Computed values

AlN(0001̄)–RhBi interface | r²SCAN | interface energy 2.28 J/m²
Ge(111)–IrO₂ interface | r²SCAN | interface energy -1.75 J/m²